First-principles data

substitutional silicon defect (Si_C) near the SiO$_2$-on-SiC interface (4H polytype, (11$\bar{2}$0) plane), in 4H-SiC, 2.0 Å from interface 1, site coordinated by 4 Si
functional: HSE06
remark: one site in one model; includes a wider rearrangement of the stack; this method missed its lab check
E$_{opt}$(+2 → +1) above E$_V$ of 4H-SiC: 1.29 eV
energy gained by relaxing the defect in charge state +1 from the geometry of charge state +2: 0.56 eV
E$_{opt}$(+1 → +2) above E$_V$ of 4H-SiC: 0.25 eV
energy gained by relaxing the defect in charge state +2 from the geometry of charge state +1: 0.48 eV
configuration coordinate displacement ΔQ for the +2/+1 transition: 1.5 amu^½ Å

a single Sb adatom at an A step (with a square microfacet) of Zn(0001)
functional: transition-state theory on r2SCAN+rVV10
remark: this method missed its lab check on barriers; only a scale, as the barrier is under 3 kT
per-path rate constant for interlayer hopping down the step at 100 °C: 1.4e+11 s⁻¹
per-path rate constant for interlayer hopping down the step at 250 °C: 3.1e+11 s⁻¹
per-path rate constant for interlayer hopping down the step at 400 °C: 4.8e+11 s⁻¹